MS2 run on C₂Hf₃N₂Zr (Pmm2), oxygen substitutional on nitrogen (O(N)) (next to 6 Hf), doped with 25% oxygen finished: near-Fermi-level density of states (DOS, window half-width ≈ 0.4 eV) = 0.215 states/eV per atom
rVV10 run on Se₃TaTeW (P3m1), neutral missing tellurium atom (v(Te)), 24-site supercell (remark: doubtful) finished: near-Fermi-level density of states (DOS, window half-width ≈ 0.4 eV) = 0.468 states/eV per atom
PBE run on CNbTa (P3m1), chromium substitutional on niobium (Cr(Nb)), 1 out of 9 finished: near-Fermi-level density of states (DOS, window half-width ≈ 0.4 eV) = 0.407 states/eV per atom
r2SCAN+SOC run on Ir₃V (I4/mmm), gold substitutional on iridium (Au(Ir)) (site 2 of 2), 1 out of 24 finished: near-Fermi-level density of states (DOS, window half-width ≈ 0.4 eV) = 0.731 states/eV per atom